amorphous In-Ga-Zn-O (In:Ga:Zn = 2:1:2), O atom (bonded to 2 In, 1 Ga and 1 Zn; to 2 In and 1 Ga without the defect; 2.94 Å from the defect) at an O vacancy holding two H (charge 0; as two H on metals; the missing O was bonded to 1 In, 1 Ga and 1 Zn; nearest metals Ga at 1.7 Å, Zn at 2.1 Å, In at 2.2 Å, Zn at 3.4 Å and Ga at 3.5 Å) | HSE06 on r2SCAN geometries (remark: such values missed their lab check; a learned potential made the glass) | nuclear quadrupole coupling constant C_Q of ¹⁷O: -3.17 MHz
ordered Ga<sub>0.25</sub>Al<sub>0.75</sub>P (space group P-43m), Ni on the Al site, an ordered alloy | DD-RSH-CAM | nearest-neighbour Ni–P distance, charge state 0: 2.37 Å | displacement of Ni from the lattice site in charge state 0: 0.05 Å | nearest-neighbour Ni–P distance, charge state -1: 2.39 Å | displacement of Ni from the lattice site in charge state -1: 0.09 Å
molybdenum phosphide (MoP) (space group P-6m2), vanadium diffusion by exchange with a vacancy, on Mo's site, paired with a vacancy of Mo | PBEsol on r2SCAN geometries (remark: the same calculation in r2SCAN missed its lab check) | activation energy of diffusion at a fixed vacancy concentration: 4.12 eV
Si dangling bond (backed by three O) with Sb in place of the Si near the interface of SiO2 on Si(110), 4.3 Å into the amorphous SiO2 from interface 2 | r2SCAN meta-GGA (remark: one site in one model; not checked against measurements) | passivation reaction energy (negative if exothermic) exchanging atoms with rhombohedral Sb and Si (Fermi level at mid-gap of Si): 1.79 eV